We ran r2SCAN+rVV10 on the reaction H2(g) + C2H5* → H* + C2H6(g) (exchange with a surface group; the molecule's H atom bonds to the surface group's C atom, and the rest of the molecule stays on the surface) at a surface Al atom on otherwise H-covered AlN(0001) (H on three top atoms in four, a neighbouring Al bears H, 1.00 nm² cell) and found that its Bader charge of the reacting C atom at the transition state is -0.72 e.
We ran r2SCAN+rVV10 on the etch step (*Si)3CH + O(g) → (*Si)3C• + OH(g) (O• taking H) on 4H-SiC(000-1) with every top-layer C atom bearing a single H (0.98 nm² surface cell) (remark: on the hexagonally stacked one of this polytype's two terraces) and found that its Bader charge of the reacting C atom at the transition state is -2.26 e, its Bader charge of the reacting H atom at the transition state is 0.18 e and its Bader charge of the reacting O atom at the transition state is -0.32 e.